First-principles data

substitutional fluorine impurity (F_O) in amorphous In-Ga-Zn-O of composition In:Ga:Zn = 2:1:3, O site originally coordinated by two Zn (1.98, 2.08 Å) and two In (2.17, 2.22 Å), Fermi level at the CBM, relative to ½F$_2$ and ½O$_2$ by DD-PBE0 (remark: a learned potential made the glass; not checked against measurements; one site in one model) -> ΔE$_f$ (charge +1) -0.80 eV, ΔE$_f$ (charge -1) 0.92 eV